Calculated properties

At the DFT (r2SCAN) level, orthorhombic Ca2Ni3B6 [Cmmm] shows a perceptual lightness L* of 79, an a* value of -2, a CIELAB b* of 6 and a CIELAB chroma of 6. According to DFT (r2SCAN), tetragonal YbMo2Al4 [I4/mmm] has a perceptual lightness L* of 75, an a* value of -2, a CIELAB b* of 5 and a CIELAB chroma of 6.